| crystal | space group | functional | result | experiment |
|---|---|---|---|---|
| Zn2O(CN2) | P-4m2 | DFT-r2SCAN | mass per unit volume 4.16 g/cm^3; energy relative to the most stable decomposition products 16 meV/atom; energy of cohesion 4.46 eV per atom | - |
| discandium carbide (Sc<sub>2</sub>C) | R-3m, rhombohedral | DFT-r2SCAN | mass per unit volume 3.18 g/cm^3; energy of cohesion 5.80 eV per atom; density of states at the Fermi energy 0.544 per eV per atom | - |
| CdRh<sub>2</sub>S<sub>4</sub> | Fd-3m, cubic | DFT-r2SCAN | mass per unit volume 5.58 g/cm^3; energy relative to the most stable decomposition products -7 meV/atom; energy of cohesion 4.08 eV per atom | - |
| Eu<sub>4</sub>Hf<sub>13</sub>N<sub>21</sub> | C2/m, monoclinic | DFT-r2SCAN | mass per unit volume 10.99 g/cm^3; energy relative to the most stable decomposition products 9 meV/atom; energy of cohesion 6.87 eV per atom; density of states at the Fermi energy 0.35 per eV per atom | - |
| Pt<sub>3</sub>Sn | P6<sub>3</sub>/mmc, hexagonal | DFT-r2SCAN | mass per unit volume 17.90 g/cm^3; energy relative to the most stable decomposition products 51 meV/atom; energy of cohesion 5.42 eV per atom; density of states at the Fermi energy 0.53 per eV per atom | - |
| Li<sub>24</sub>CuZn<sub>7</sub>P<sub>4</sub> | P3m1, trigonal | DFT-PBEsol | mass per unit volume 2.76 g/cm^3; energy relative to the most stable decomposition products 16 meV/atom; density of states at the Fermi energy 0.15 per eV per atom | - |
| dimagnesium silicate (Mg<sub>2</sub>SiO<sub>4</sub>) | Pmma, orthorhombic | DFT-r2SCAN | mass per unit volume 3.39 g/cm^3; energy relative to the most stable decomposition products 77 meV/atom; energy of cohesion 5.77 eV per atom | Mg2SiO4 (forsterite, Pnma): density = 3.22 g/cm³ (specific gravity) |
| SrC2-II | C2/c | DFT-r2SCAN | mass per unit volume 3.21 g/cm^3; energy relative to the most stable decomposition products 7 meV/atom; energy of cohesion 5.82 eV per atom | SrC2 (tetragonal, I4/mmm): density = 3.2 g/cm³ |